Computed values

According to r2SCAN meta-GGA, tetragonal Mg2S4Sn (space group I-42m) ((100) plane strained biaxially by +3.6%) has a V/N of 26 Å3/atom.

According to GGA-PBEsol, rhombohedral CCo2Cr2 (space group R-3m) has a theoretical VBM–CBM gap of 0.0 eV.